Simulation summary

WSTe, neutral W-on-Te antisite in a sheet, 48-atom cell
functional: HISS
remark: doubtful
ionization potential: 5.87 eV

trigonal MgBeSe2(11-20) slab in P3m1, trigonal, 9.7 Å thick film
functional: r2SCAN
ionization potential: 6.06 eV

monoclinic Si(001) slab in C2/m, monoclinic, d_slab = 12.5 Å, hydrogen termination
functional: HSE06
ionization potential: 4.80 eV

monoclinic KBiO2(100) slab in C2/c, monoclinic, 9.6 Å thick film
functional: TPSS
ionization potential: 5.18 eV